Simulation summary

trigonal MgRu2O6 (P321, No. 150) / r²SCAN / one-dimensional r.m.s. amplitude of vibration of magnesium atoms at 0 K 0.047 Å / one-dimensional r.m.s. amplitude of vibration of ruthenium atoms at 0 K 0.029 Å / one-dimensional r.m.s. amplitude of vibration of oxygen atoms at 0 K 0.051 Å
rhombohedral barium hexafluorotitanate (R-3m, No. 166), Al on the Ti site (AlTi), defect formation energy minimized over growth conditions / r2SCAN with HSE06 band edges (remark: further charges may be stable) / ΔHf (EF = E_VBM + Eg/2) 0.09 eV
hexagonal Si3N4(0001)/orthorhombic Cd2GeAs4(100) heterojunction / r2SCAN+rVV10 with HSE06 band edges / Ev(film) - Ev(substrate) -1.24 eV / Ec(film) - Ec(substrate) 3.81 eV
Im-3m Nb(110) on R-3m GeSb2Te4(0001) / r2SCAN+rVV10 with HSE06 band edges (remark: this method failed a lab check: a barrier's change between two metals on one substrate) / n-type Schottky barrier 0.00 eV / p-type Schottky barrier 0.12 eV
rhombohedral Ti2V11 (R-3m, No. 166) / r2SCAN+SOC / magnetocrystalline anisotropy energy per unit volume 0.014 MJ/m³ / magnetocrystalline anisotropy (MCA) 0.0040 meV per magnetic atom
monoclinic SRO (C2/m, No. 12) / r2SCAN shifted to the HSE06 gap / optical absorption coefficient for vertical transitions at a wavelength of 589 nm 9.6 per μm
tetragonal Bi2OS2(001)/rhombohedral RbHoSe2(11-20) heterojunction / r2SCAN+rVV10 with HSE06 band edges (remark: 4f levels left out) / Ev(film) - Ev(substrate) -0.17 eV / Ec(film) - Ec(substrate) -2.07 eV
monoclinic TlCuHgS2 (P2/c, No. 13) / r2SCAN+rVV10 / principal component of the electric field gradient at the mercury site -18.1 ×10²¹ V/m² / (Vxx − Vyy)/Vzz at the Hg site 0.33 / absolute value of eQV_zz/h at the mercury nucleus 170 MHz / highest pure quadrupole resonance frequency of mercury 86.2 MHz
cubic Sr6TiO8 (Fm-3m, No. 225), mobile holes (h⁺) / HSE06+SOC / S at carrier concentration 1e+18 cm⁻³ and T = 300 K 750 uV/K / S at carrier concentration 1e+19 cm⁻³ and T = 300 K 551 uV/K / S at carrier concentration 1e+20 cm⁻³ and T = 300 K 354 uV/K / S at carrier concentration 1e+21 cm⁻³ and T = 300 K 162 uV/K
Ta2Co2Au (P4/mbm) / r²SCAN / (Vxx − Vyy)/Vzz at the Ta site 0.38
orthorhombic BaSr3Ir (Cmc2_1, No. 36) / r2SCAN+rVV10 / absolute value of eQV_zz/h at the iridium nucleus 239 MHz / highest pure quadrupole resonance frequency of iridium 120 MHz
a-WO3, Cr on the W site (CrW), ⟨…⟩ over sites / HSE06 (remark: this method missed its lab check; a learned potential made the glass; only 3 of 6 sites gave a value) / vertical (Franck–Condon) -2 → -3 transition level above the VBM 3.77 eV / vertical charge transition level below the CBM, charge -2 to -3 -0.03 eV
tetragonal Pt2NiGe (P4/mmm, No. 123) / r²SCAN / θCW -4.6 K / largest spin-wave velocity 110 km s⁻¹
triclinic Sc11Nb3O24 (P1, No. 1), Ti on the Nb site (TiNb), 1a position (0.1, 0.58, 0.29), optimal growth conditions for forming this defect / r2SCAN with HSE06 band edges (remark: further charges may be stable) / ΔHf (EF = E_VBM + Eg/2) 0.10 eV
tetragonal LaPtSi (I4_1md, No. 109) / r²SCAN / principal component of the electric field gradient at the platinum site 45.6 ×10²¹ V/m² / (Vxx − Vyy)/Vzz at the Pt site 0.05
tetragonal PdAuZnAl (P4mm, No. 99) / r²SCAN / absolute value of eQV_zz/h at the gold nucleus 68.7 MHz / highest pure quadrupole resonance frequency of gold 34.3 MHz
trigonal MnIn(BF4)2 (P-3m1, No. 164) / r2SCAN+SOC / magnetocrystalline anisotropy energy per unit volume -0.31 MJ/m³ / magnetocrystalline anisotropy (MCA) -0.37 meV per magnetic atom
orthorhombic Mo2CrSi (Ama2, No. 40) / r²SCAN / θCW 103 K
Bi2CuIrO6 (P21/c) / r²SCAN / density of states at the Fermi level with spin-orbit coupling 0.24 per eV per atom
rutile (titanium dioxide), Re on the Ti site (ReTi) / r2SCAN with HSE06 band edges / zero-phonon line for hole capture in charge state +2 1.93 eV / reorganization energy for hole capture by the q = +2 defect 0.84 eV / avg. phonon energy (h⁺ capture at q = +2) 76 meV / lower bound on the Huang–Rhys factor S for hole capture in charge state +2 11.1 / classical barrier ΔEb for non-radiative hole capture in the +2 charge state 0.35 eV / emission peak energy for radiative hole capture in charge state +2 1.09 eV
tetragonal Hf2VZn (P4/mmm, No. 123) / r2SCAN+SOC / orbital contribution to the V magnetic moment with spins oriented along the a axis -0.111 μB
cubic Cu2MoO4 (Fd-3m, No. 227) / GW (G₀W₀@r2SCAN) / computed energy band gap 1.39 eV
cubic diamond (carbon), substitutional Ge impurity next to a substitutional As impurity (GeC–AsC) / r²SCAN / association energy (energy cost of separating the pair) for (As_C-Ge_C)[+] from As_C[+] + Ge_C[0] -2.16 eV
tetragonal Ba2Pd4PtSn3 (P-4m2, No. 115) / r²SCAN / principal component of the electric field gradient at the platinum site 1.88 ×10²¹ V/m² / (Vxx − Vyy)/Vzz at the Pt site 0.00